Calculated properties

Compound; Space group; Functional; Atomic volume [Å³ per atom]
RuRhGa₂; P4/mmm; PET-OMAD-S (machine-learned potential); 13.3